First-principles data

compound  space group  functional  G0W0 Fermi surface complexity factor for holes  G0W0 hole effective mass along the lightest direction [m_0]  G0W0 hole effective mass along the heaviest direction [m_0]  assured Nv*K* for holes from single-shot GW  assured hole DOS mass mdh from single-shot GW [m_0]
wurtzite beryllium telluride  No. 186  G0W0@r2SCAN  1.0  0.29  0.75  1.0  0.37